- an isolated pair of neutral Br and Xe atoms, lowest electronic state found, classical scattering by the repulsive part of the potential, by centre-of-mass energy: scalar-relativistic CCSD(T) (remark: not checked against measurements) transport cross-section σ_tr at E = 100 eV 5.60 Å², transport cross-section σ_tr at E = 300 eV 3.40 Å²
- amorphous InGaZnO4 of low density (5.53 g/cm³), O atom (of a hydroxyl; neighbours Ga at 1.91 Å (which has 5 O), In at 2.18 Å (5 O); H at 0.973 Å; 0.97 Å from the defect) at interstitial H (charge -1; as a hydroxyl; nearest metals Ga at 2.4 Å, In at 2.8 Å, In at 2.8 Å, Ga at 2.9 Å and Zn at 2.9 Å): LAK ΔSCF on r2SCAN geometries (remark: a learned potential made the glass; it may ionize in a larger cell; metals trap two of the electrons, and in HSE06 such forms are almost never as stable as charge +1; includes a lasting rearrangement of the glass; without the cell's charged background, about 0.2 eV higher per unit of positive charge) O 1s core-level shift (CLS) from the mean O binding energy in the pristine film 1.01 eV
- MoOBr₂* → MoBr₂* + O* on the Si-terminated tetragonal MoSi₂(112) surface: RPBE//rev-vdW-DF2 (remark: this method puts whole depositions too far uphill) ΔE of reaction with adsorbates at infinite separation -0.74 eV
- titanium substituted for aluminum at the coincidence interface of Al₃Sc(111) and oxygen-terminated alpha-quartz SiO₂(0001), most energetically favourable site, 1 impurity atom per 0.87 nm², cell matching 3:4, misorientation 30°, strain on SiO₂ 1.7%/1.7%: DFT (r2SCAN) (remark: an idealized interface, with no sites tried inside the SiO2; the partner has distorted; a lower structure may exist) nearest O neighbour distance from the Ti solute 2.14 angstrom, nearest Al neighbour distance from the Ti solute 2.76 angstrom, nearest Si neighbour distance from the Ti solute 2.88 angstrom, Hirshfeld spin moment of the Ti solute 1.60 Bohr magnetons, Voronoi volume of the Ti solute 17.9 Å^3
- otherwise H-terminated Si(110), band of the bend of SiH bonded to three Si (mixed with the twist of SiH2 bonded to C and Si; 5 modes per cell) at the reacting site before the step SiH2CH3* → SiH* + CH4(g) (at two bonded surface atoms (Si-SiH2CH3 and Si-H)), cell area 1.3 nm²: rev-vdW-DF2 intensity-weighted band centre (harmonic) 605 cm^-1
- clean copper (100) surface, ordered monolayer of the thiol C12H10S (R-SH → RS* + ½ H2, R = biphenyl-4-yl): BEEF-vdW on rev-vdW-DF2 geometries (remark: this kind of calculation missed its lab check; without the metal adatoms that real thiolates bind) coverage Γ of lowest E per molecule (tested at 3.94, 4.51 and 5.26) 3.94 molecules/nm²
- Y,Ti-codoped m-Hf₀.₅Zr₀.₅O₂ (P21/c), 6.25% Y and 3.12% Ti per cation site, compensating V_O on 1.56% of O sites, zero stress, one Zr₁₅Hf₁₄Y₂TiO₆₃ special quasirandom structure (SQS): hybrid DFT (HSE06) direction-averaged clamped-strain static permittivity 18.3, lowest principal static dielectric constant at constant strain 16.0, intermediate principal static dielectric constant (strain-clamped) 18.7, maximum principal static dielectric constant, strain-clamped 20.1
- TiN(100) (clean surface), C atom (in C2F3O2; bonded to 3 F and C) of reacted CF3COOH (split into C2F3O2 (on Ti) and H (on N)), adsorbed at a surface density of 0.86 × 10¹⁴ per cm²: r2SCAN ΔSCF on r2SCAN+rVV10 geometries (remark: its lab check passed, but had no case like this; other products may be lower; a charge-transfer final state, so the main line may lie higher) carbon 1s electron binding energy below the Fermi level after calibration against a single experimental peak 292.58 eV